Simulation summary

r²SCAN+U run on CeUVO6 in P-31c finished: electron density of states mass = 10 m_e, effective density of conduction states at 300 K = 8.1e+20 per cm³, distance to the next conduction band of its spin = 0.00 eV, distance to the conduction bottom of the other spin = 0.16 eV, hole density of states mass = 31 m_e, effective density of valence states at 300 K = 4.4e+21 per cm³
r²SCAN+rVV10 run on LiAgPbBr4 in Imma finished: electron density of states mass = 1.2 m_e, effective density of conduction states at 300 K = 3.2e+19 per cm³, distance to the next conduction band = 0.14 eV, hole mass = 2.7 m_e, hole density of states mass = 5.5 m_e, effective density of valence states at 300 K = 3.3e+20 per cm³
r²SCAN+rVV10 run on CsCuZrSeS2 in Cmcm finished: electron density of states mass = 2.4 m_e, effective density of conduction states at 300 K = 9.2e+19 per cm³, distance to the next conduction band = 0.00 eV, hole mass = 0.54 m_e, hole density of states mass = 1.1 m_e, effective density of valence states at 300 K = 2.9e+19 per cm³
r2SCAN run on KNaGa2H8 in R-3m finished: electron density of states mass = 0.51 m_e, effective density of conduction states at 300 K = 9.2e+18 per cm³, distance to the next conduction band = 0.63 eV, hole mass = 1.6 m_e, hole density of states mass = 5.9 m_e, effective density of valence states at 300 K = 3.6e+20 per cm³
r2SCAN run on Sr3CaBi2O9 in P-1 finished: electron density of states mass = 0.79 m_e, effective density of conduction states at 300 K = 1.8e+19 per cm³, distance to the next conduction band = 1.27 eV, hole mass = 3.1 m_e, hole density of states mass = 6.3 m_e, effective density of valence states at 300 K = 4e+20 per cm³
r²SCAN+rVV10 run on KInSe2 in C2/c finished: electron density of states mass = 0.25 m_e, effective density of conduction states at 300 K = 3.1e+18 per cm³, distance to the next conduction band = 0.55 eV, hole mass = 2.3 m_e, hole density of states mass = 5.6 m_e, effective density of valence states at 300 K = 3.3e+20 per cm³
r²SCAN+rVV10 run on Cs3LaBi2Se6 in C2/m finished: electron density of states mass = 0.88 m_e, effective density of conduction states at 300 K = 2.1e+19 per cm³, distance to the next conduction band = 0.70 eV, hole mass = 1.5 m_e, hole density of states mass = 4.1 m_e, effective density of valence states at 300 K = 2.1e+20 per cm³
r²SCAN+rVV10 run on Ba8RhP3Cl4 in R-3m finished: electron density of states mass = 1.5 m_e, effective density of conduction states at 300 K = 4.8e+19 per cm³, distance to the next conduction band = 0.00 eV, hole mass = 3.6 m_e, hole density of states mass = 5.3 m_e, effective density of valence states at 300 K = 3.1e+20 per cm³
r2SCAN run on Na2Li2IrO4 in C2/m finished: electron density of states mass = 2.6 m_e, effective density of conduction states at 300 K = 1e+20 per cm³, distance to the next conduction band of its spin = 2.19 eV, distance to the conduction bottom of the other spin = 1.90 eV, hole mass = 4.5 m_e, hole density of states mass = 5.6 m_e
r²SCAN+rVV10 run on Ca6TeSe5 in C2/m finished: electron density of states mass = 1.0 m_e, effective density of conduction states at 300 K = 2.5e+19 per cm³, distance to the next conduction band = 0.61 eV, hole mass = 0.73 m_e, hole density of states mass = 0.97 m_e, effective density of valence states at 300 K = 2.4e+19 per cm³
r²SCAN+rVV10 run on K2BaZn2Se4 in C2/m finished: electron density of states mass = 0.27 m_e, effective density of conduction states at 300 K = 3.6e+18 per cm³, distance to the next conduction band = 0.44 eV, hole mass = 0.96 m_e, hole density of states mass = 1.9 m_e, effective density of valence states at 300 K = 6.5e+19 per cm³
r²SCAN+rVV10 run on C9H12N4O3 in P-1 finished: electron density of states mass = 11 m_e, effective density of conduction states at 300 K = 9.5e+20 per cm³, distance to the next conduction band = 0.01 eV, hole mass = 23 m_e, hole density of states mass = 13 m_e, effective density of valence states at 300 K = 1.2e+21 per cm³
r2SCAN run on KTa(AsO4)2 in C2/m finished: electron density of states mass = 1.6 m_e, effective density of conduction states at 300 K = 4.9e+19 per cm³, distance to the next conduction band = 0.78 eV, hole mass = 5.3 m_e, hole density of states mass = 6.2 m_e, effective density of valence states at 300 K = 3.9e+20 per cm³
r2SCAN run on CaYAgS3 in Cmcm finished: electron density of states mass = 1.0 m_e, effective density of conduction states at 300 K = 2.6e+19 per cm³, distance to the next conduction band = 0.16 eV, hole mass = 0.99 m_e, hole density of states mass = 1.1 m_e, effective density of valence states at 300 K = 3e+19 per cm³
r²SCAN+rVV10 run on Rb5AgPoO2 in P4/mmm finished: electron density of states mass = 0.81 m_e, effective density of conduction states at 300 K = 1.8e+19 per cm³, distance to the next conduction band = 1.49 eV, hole mass = 2.7 m_e, hole density of states mass = 6.7 m_e, effective density of valence states at 300 K = 4.3e+20 per cm³
r2SCAN run on LiYAsH in P4/nmm finished: electron density of states mass = 0.63 m_e, effective density of conduction states at 300 K = 1.3e+19 per cm³, distance to the next conduction band = 1.31 eV, hole mass = 1.1 m_e, hole density of states mass = 2.9 m_e, effective density of valence states at 300 K = 1.2e+20 per cm³
r2SCAN run on radium oxide in Fm-3m finished: electron density of states mass = 1.2 m_e, effective density of conduction states at 300 K = 3.2e+19 per cm³, distance to the next conduction band = 3.77 eV, hole mass = 0.94 m_e, hole density of states mass = 3.4 m_e, effective density of valence states at 300 K = 1.6e+20 per cm³
r²SCAN+rVV10 run on Rb2HfBr2Cl4 in I4/mmm finished: electron density of states mass = 5.4 m_e, effective density of conduction states at 300 K = 3.1e+20 per cm³, distance to the next conduction band = 0.00 eV, hole mass = 1.6 m_e, hole density of states mass = 4.1 m_e, effective density of valence states at 300 K = 2.1e+20 per cm³
r²SCAN+U run on PbVF5 in I4/m finished: electron density of states mass = 9.3 m_e, effective density of conduction states at 300 K = 7.1e+20 per cm³, distance to the next conduction band of its spin = 0.00 eV, distance to the conduction bottom of the other spin = 0.64 eV, hole density of states mass = 20 m_e, effective density of valence states at 300 K = 2.3e+21 per cm³
r2SCAN run on Mg2BN2Br in C2/c finished: electron density of states mass = 0.35 m_e, effective density of conduction states at 300 K = 5.3e+18 per cm³, distance to the next conduction band = 2.05 eV, hole mass = 2.0 m_e, hole density of states mass = 3.8 m_e, effective density of valence states at 300 K = 1.9e+20 per cm³
r2SCAN run on Ba2PaIrS6 in Fm-3m finished: electron density of states mass = 8.0 m_e, effective density of conduction states at 300 K = 5.7e+20 per cm³, distance to the next conduction band = 0.00 eV, hole mass = 1.1 m_e, hole density of states mass = 5.4 m_e, effective density of valence states at 300 K = 3.2e+20 per cm³
r²SCAN+rVV10 run on Tl3GeTe3 in P-1 finished: electron density of states mass = 0.52 m_e, effective density of conduction states at 300 K = 9.4e+18 per cm³, distance to the next conduction band = 0.14 eV, hole mass = 0.78 m_e, hole density of states mass = 1.6 m_e, effective density of valence states at 300 K = 5.1e+19 per cm³
r2SCAN run on NaSc(SeO3)2 in Pnma finished: electron density of states mass = 7.4 m_e, effective density of conduction states at 300 K = 5e+20 per cm³, distance to the next conduction band = 0.00 eV, hole mass = 2.0 m_e, hole density of states mass = 3.0 m_e, effective density of valence states at 300 K = 1.3e+20 per cm³
r²SCAN+rVV10 run on NaZnAsSe3 in P21/m finished: electron density of states mass = 0.50 m_e, effective density of conduction states at 300 K = 8.9e+18 per cm³, distance to the next conduction band = 0.60 eV, hole mass = 0.80 m_e, hole density of states mass = 2.4 m_e, effective density of valence states at 300 K = 9.3e+19 per cm³
r2SCAN run on Na2Li2OsO6 in P-31m finished: electron density of states mass = 2.2 m_e, effective density of conduction states at 300 K = 8.2e+19 per cm³, distance to the next conduction band = 0.35 eV, hole mass = 4.8 m_e, hole density of states mass = 12 m_e, effective density of valence states at 300 K = 1.1e+21 per cm³
r²SCAN+U run on beta-cobalt tetraborate finished: electron density of states mass = 23 m_e, effective density of conduction states at 300 K = 2.8e+21 per cm³, distance to the next conduction band of its spin = 0.13 eV, hole mass = 15 m_e, hole density of states mass = 15 m_e, effective density of valence states at 300 K = 1.5e+21 per cm³
r²SCAN+U run on Mn2Ga4O9 in C2/c finished: electron density of states mass = 8.2 m_e, effective density of conduction states at 300 K = 5.9e+20 per cm³, distance to the next conduction band of its spin = 0.00 eV, hole mass = 7.7 m_e, hole density of states mass = 8.3 m_e, effective density of valence states at 300 K = 6e+20 per cm³
r²SCAN+U run on MgV2O2F6 in P1 finished: electron density of states mass = 7.3 m_e, effective density of conduction states at 300 K = 5e+20 per cm³, distance to the next conduction band of its spin = 0.63 eV, distance to the conduction bottom of the other spin = 0.83 eV, hole density of states mass = 19 m_e, effective density of valence states at 300 K = 2.1e+21 per cm³
r²SCAN+U run on Fr2FeF6 in I4/mmm finished: electron density of states mass = 4.2 m_e, effective density of conduction states at 300 K = 2.2e+20 per cm³, distance to the conduction bottom of the other spin = 1.79 eV, hole mass = 32 m_e, hole density of states mass = 14 m_e, effective density of valence states at 300 K = 1.3e+21 per cm³
r2SCAN run on magnesium zirconate in Pnma finished: electron density of states mass = 1.8 m_e, effective density of conduction states at 300 K = 5.9e+19 per cm³, distance to the next conduction band = 0.00 eV, hole mass = 1.2 m_e, hole density of states mass = 1.2 m_e, effective density of valence states at 300 K = 3.1e+19 per cm³
r2SCAN run on NdPS4 in I41/acd finished: electron density of states mass = 4.4 m_e, effective density of conduction states at 300 K = 2.3e+20 per cm³, distance to the next conduction band = 0.00 eV, hole mass = 2.2 m_e, hole density of states mass = 3.3 m_e, effective density of valence states at 300 K = 1.5e+20 per cm³
r²SCAN+rVV10 run on AgCu2TaSe4 in P-42m finished: electron density of states mass = 1.1 m_e, effective density of conduction states at 300 K = 2.9e+19 per cm³, distance to the next conduction band = 0.51 eV, hole mass = 0.79 m_e, hole density of states mass = 1.4 m_e, effective density of valence states at 300 K = 4.2e+19 per cm³